DFT results

With CHGNet 0.3.0 (machine-learned potential), we obtain for NaAgF2 (P21/m) (+2% uniaxial strain along [100]) a V/N of 14 Å^3/atom.
With r2SCAN+SOC, we obtain for InMgRh$_2$ (No. 123) a formation energy per atom of -0.6 eV per atom.
With r2SCAN+SOC, we obtain for V4CN3 (P2/m) (on the lattice of Nb4CN3) an electronic density of states near the Fermi level (within about 0.2 eV) of 0.718 states/eV per atom.
With DFT-PBEsol, we obtain for Ga5Al3N7As (P3m1) (remark: without LO-TO splitting) a highest optical phonon frequency at Γ of 778 cm-1.
With optB88-vdW, we obtain for RuCrTa$_2$ (No. 123) an electronic density of states near the Fermi level (within about 0.2 eV) of 0.377 states/eV per atom and a mean Fermi speed of 3.827 10⁵ m/s.
With DFT-PBEsol, we obtain for Ga$_2$ZnPt$_3$ (No. 123) an electronic density of states near the Fermi level (within about 0.2 eV) of 0.300 states/eV per atom, a shear modulus (VRH average) of 24.37 GPa, a modulus of elasticity (Hill average) of 70.18 GPa, an elastic stiffness c11 of 213.8 GPa, an elastic stiffness c12 of 211.2 GPa and an elastic stiffness c13 of 138.5 GPa.
Calculations on PbBe$_2$SiP$_4$ (No. 82) with DFT-PBEsol yield a V/N of 18 Å^3/atom.
With DFT-PBEsol, we obtain for ZnPtZr (No. 63) an electron-phonon resistivity at 300 K of 36 μΩ cm.
As measured, unstrained ZrSrO3 (Pnma) has a static permittivity of 30 (ceramic, at 7 GHz). With DFT-PBEsol, we obtain for orthorhombic ZrSrO$_3$ (No. 62) (+2% biaxial (001) strain at constant perpendicular cell length) a static relative permittivity of 51.
With DFT-r2SCAN, we obtain for InPdY (No. 189) a formation energy per atom of -0.9 eV per atom.
With DFT (LDA), we obtain for AgMgCl$_3$ (No. 162) (-1.2% biaxial strain parallel to (11-20)) a V/N of 20 Å^3/atom.
With RS-DDH, we obtain for Cs$_2$SiCl$_4$Br$_2$ (No. 139) a calculated electronic band gap of 5.7 eV.